Ca4Al3Sn in Pmm2 | r2SCAN | elastic shear modulus: 25.5 GPa | E: 62.7 GPa | Poisson's ratio: 0.23 | theoretical density: 2.57 g/cm³ | bulk modulus −V(∂P/∂V): 37.7 GPa | universal elastic anisotropy (AU): 0.59